First-principles data

B3LYP-D4/C-PCM with no outer waters gives [NbO(H₃SiO₄)₂(OH)(H₂O)₂] in aqueous solution (distorted octahedral, singlet, ligand bound by 2 O, protonated at O ×6; ligand, in any protonation state: silicate) a bond length r(O-H) at the H bearing the most positive charge of 0.971 angstrom, a zero-point vibrational energy (ZPVE) of 421.4 kJ/mol and a coordination number of Nb of 6.

B3LYP-D4/C-PCM with no outer waters gives [VO(C₂H₆O₇P₂)(H₂O)₃] in aqueous solution (distorted octahedral, doublet, ligand bound by 2 phosphoryl O, protonated at alcohol O and phosphoryl O ×2; ligand, in any protonation state: 1-hydroxyethane-1,1-diphosphonate) a bond length r(O-H) at the H bearing the most positive charge of 0.972 angstrom, a zero-point vibrational energy (ZPVE) of 489.0 kJ/mol and a coordination number of V of 6.

B3LYP-D4/C-PCM with no outer waters gives the aqueous [Ce(C₆H₁₂NO₄)(H₂O)₄]²⁺ ion (distorted dodecahedral, doublet, ligand bound by 2 alcohol OH, 1 amine N and 1 carboxyl O, protonated at coordinated alcohol O ×2; ligand, in any protonation state: bicinate) a bond length r(O-H) at the H bearing the most positive charge of 0.971 angstrom, a zero-point vibrational energy (ZPVE) of 754.6 kJ/mol and a coordination number of Ce of 8.

B3LYP-D4/C-PCM with no outer waters gives the aqueous [Ti(C₄H₃O₅)(OH)₃]²⁻ ion (distorted octahedral, singlet, ligand bound by 1 alcohol O and 2 carboxyl O; ligand, in any protonation state: L-malate) a bond length r(O-H) at the H bearing the most positive charge of 0.969 angstrom, a zero-point vibrational energy (ZPVE) of 298.8 kJ/mol and a coordination number of Ti of 6.